Q: What does hybrid DFT (HSE06) give for an O atom (bonded to 1 Si at 1.53 Å; 0.0 Å from the defect's centre; 5.4 Å into the amorphous SiO2 from the interface) at an O dangling bond (backed by one Si) (charge -1; 5.5 Å into the amorphous SiO2 from the interface) in a stack of SiO2 on Si0.75Ge0.25(001) pseudomorphic to Si (remark: one small model of the interface; the alloy is an ordered stand-in)?
A: The intrinsic-atomic-orbital (IAO) charge of O (ground state) is -1.06 e.

Task: estimate the hybrid DFT (HSE06) result for an O atom (bonded to 3 Zr at 1.95 to 2.26 Å; 0.1 Å into the amorphous SiO2 from the SiO2/ZrO2 interface nearest the channel's lower face) in a stack of ZrO2/SiO2/Si(001) (remark: one small model of the interface).
Answer: intrinsic-atomic-orbital (IAO) charge of O (ground state) -0.73 e

Q: What does hybrid DFT (HSE06) give for an O atom (bonded to 1 B at 1.37 Å and 1 Si at 1.61 Å with an angle of 129°; bonded to the added B; 4.2 Å into the amorphous SiO2 from the interface) at a Si dangling bond (backed by three O) with B in place of the Si (charge 0; 3.3 Å into the amorphous SiO2 from the interface) in a stack of SiO2 film on the Si(001) substrate (remark: one small model of the interface)?
A: The intrinsic-atomic-orbital (IAO) charge of O (ground state) is -0.72 e.

Q: What does hybrid DFT (HSE06) give for an O atom (bonded to 2 Al at 1.82 to 1.90 Å and 2 Ga at 2.15 to 2.22 Å; 1.2 Å into the amorphous Al2O3 from the interface) in a stack of amorphous Al2O3 film on a β-Ga2O3(-201) substrate (remark: one small model of the interface; the glass has partly ordered)?
A: The intrinsic-atomic-orbital (IAO) charge of O (ground state) is -0.82 e.

Q: What does hybrid DFT (HSE06) give for an O atom (bonded to 2 Si at 1.61 to 1.62 Å with an angle of 138°; 0.4 Å into the amorphous HfO2 from the SiO2/HfO2 interface nearest the channel's lower face) in a stack of HfO2/SiO2 on Si(110) (remark: one small model of the interface)?
A: The intrinsic-atomic-orbital (IAO) charge of O (ground state) is -0.92 e.

Q: What does hybrid DFT (HSE06) give for an O atom (bonded to 2 Ga at 1.92 to 2.06 Å, 1 Zn at 1.98 Å and 1 In at 2.22 Å; 5.9 Å into the amorphous InGaZnO4 from the interface) in a stack of amorphous InGaZnO4 capped with amorphous SiO2 (model no. 2) (remark: one small model of the interface)?
A: The intrinsic-atomic-orbital (IAO) charge of O (ground state) is -0.89 e.

Q: What does hybrid DFT (HSE06) give for an O atom (bonded to 2 Hf at 2.05 to 2.09 Å and 1 La at 2.25 Å; bonded to the added La; 2.0 Å into the monoclinic HfO2 from the interface) at an O vacancy with 2 La in place of 2 Hf beside it (charge 0; 0.9 Å into the monoclinic HfO2 from the interface) in a stack of monoclinic HfO2(001) on amorphous SiO2 (remark: one small model of the interface; includes a wider rearrangement of the stack)?
A: The intrinsic-atomic-orbital (IAO) charge of O (ground state) is -0.72 e.

Q: What does hybrid DFT (HSE06) give for an O atom (bonded to 3 La at 2.28 to 2.31 Å; 5.7 Å into the amorphous La2O3 from the interface) in a stack of La2O3 on SiO2 (both amorphous) (remark: one small model of the interface)?
A: The intrinsic-atomic-orbital (IAO) charge of O (ground state) is -0.68 e.

Task: estimate the hybrid DFT (HSE06) result for an O atom (bonded to 2 Si at 1.62 Å with an angle of 122°; 6.2 Å into the amorphous SiO2 from the interface) in a stack of orthorhombic Hf0.5Zr0.5O2(100) on amorphous SiO2 (remark: one small model of the interface; the alloy is an ordered stand-in).
Answer: intrinsic-atomic-orbital (IAO) charge of O (ground state) -0.92 e

Q: What does hybrid DFT (HSE06) give for an O atom (bonded to 3 Al at 1.73 to 1.96 Å; 5.4 Å into the amorphous Al2O3 from the interface) in a stack of Al2O3 on InGaZn4O7 (both amorphous) (remark: one small model of the interface)?
A: The intrinsic-atomic-orbital (IAO) charge of O (ground state) is -0.89 e.

Q: What does hybrid DFT (HSE06) give for an O atom (bonded to 2 Al at 1.72 Å with an angle of 119°; 4.8 Å into the amorphous Al2O3 from the interface at the Ga face (0001) of GaN) in a stack of Al2O3 layer on the (0001) surface of GaN (remark: one small model of the interface; the glass has partly ordered)?
A: The intrinsic-atomic-orbital (IAO) charge of O (ground state) is -0.94 e.

Q: What does hybrid DFT (HSE06) give for an O atom (bonded to 3 Al at 1.75 to 2.10 Å; 6.9 Å into the amorphous Al2O3 from the interface) in a stack of Al2O3 film on the Si(001) substrate (remark: one small model of the interface)?
A: The intrinsic-atomic-orbital (IAO) charge of O (ground state) is -0.88 e.

Task: estimate the hybrid DFT (HSE06) result for an O atom (bonded to 1 Si at 1.64 Å and 1 Hf at 1.96 Å with an angle of 127°; 2.0 Å into the amorphous SiO2 from the SiO2/Hf0.5Zr0.5O2 interface nearest the channel's upper face) in a stack of Hf0.5Zr0.5O2/SiO2/Si(001) (remark: one small model of the interface).
Answer: intrinsic-atomic-orbital (IAO) charge of O (ground state) -0.84 e

Q: What does hybrid DFT (HSE06) give for an O atom (bonded to 3 Al at 1.84 to 1.92 Å and 1 Hf at 2.53 Å; 1.3 Å into the amorphous Al2O3 from the interface) in a stack of HfO2 on Al2O3 (both amorphous) (remark: one small model of the interface)?
A: The intrinsic-atomic-orbital (IAO) charge of O (ground state) is -0.88 e.

Task: estimate the hybrid DFT (HSE06) result for an O atom (bonded to 1 Al at 1.84 Å and 2 In at 2.09 to 2.17 Å; 1.9 Å into the amorphous InGa3Zn2O8 from the interface) in a stack of amorphous Al2O3 on amorphous InGa3Zn2O8 (remark: one small model of the interface).
Answer: intrinsic-atomic-orbital (IAO) charge of O (ground state) -0.86 e

Q: What does hybrid DFT (HSE06) give for an O atom (bonded to 2 Si at 1.62 to 1.64 Å with an angle of 134°; 6.0 Å into the amorphous SiO2 from the interface at the C face (000-1) of 4H-SiC) in a stack of nitrided SiO2 film on the polar 4H-SiC surfaces (remark: one small model of the interface)?
A: The intrinsic-atomic-orbital (IAO) charge of O (ground state) is -0.92 e.